Simulation summary

compound, symmetry, method, shear modulus (Hill average) [GPa], Young's modulus (Hill average) [GPa], elastic constant C11 [GPa], elastic constant C12 [GPa], elastic constant C13 [GPa], elastic constant C33 [GPa]
Cd2Be2SeTe3, P3m1, SevenNet-l3i5 (machine-learned potential), 6.58, 18.74, 44.11, 41.96, 29.19, 91.90